## Ti2Ge3Si (Pmma, orthorhombic), (1 1 3) surface
DFT-r2SCAN results
surface energy: 1.27 J/m²